[GGA-PBE] AcPuSn [I4/mmm]: magnetic moment per atom = 2.1 μ_B/atom
[r²SCAN] Ir₃Hf₃Ge₂Sb [P6̄2m]: magnetic moment per atom = 0.0 μ_B/atom
[r2SCAN+rVV10] BaSeF [P2₁/c]: magnetic moment per atom = 0.0 μ_B/atom
[r2SCAN+rVV10] Zn₄CsSb₃ [P4/mmm]: magnetic moment per atom = 0.0 μ_B/atom
[r2SCAN+rVV10] Sc2S3 [Pbcn]: magnetic moment per atom = 0.0 μ_B/atom
[r²SCAN] hcp Ga [P6₃/mmc]: magnetic moment per atom = 0.0 μ_B/atom
[GGA-PBE] AuMg₂ [Pnma]: magnetic moment per atom = 0.0 μ_B/atom
[r²SCAN] EuSi(BO3)2 [R-3] (remark: the magnetic order is undecided): magnetic moment per atom = 0.7 μ_B/atom
[r²SCAN] Eu2TiN3H [Immm]: magnetic moment per atom = 1.7 μ_B/atom
[GGA-PBE] VErB₄ [Cmmm] (remark: 4f moments left out): magnetic moment per atom = 0.0 μ_B/atom
[r²SCAN] Ti₃MgLi₂O₈ [R3̄m]: magnetic moment per atom = 0.0 μ_B/atom
[GGA-PBE] Ga₂IrRuY₂ [Pmn2₁]: magnetic moment per atom = 0.0 μ_B/atom
[HSE06] cubic BiLi₃: magnetic moment per atom = 0.0 μ_B/atom
[r²SCAN] HfAgNaF₆ [P6̄]: magnetic moment per atom = 0.0 μ_B/atom
[r²SCAN] Pb₅Cd₄Mg₃ [P4/mmm]: magnetic moment per atom = 0.0 μ_B/atom
[r²SCAN] KNbC₃N₃ [P6̄m2]: magnetic moment per atom = 0.0 μ_B/atom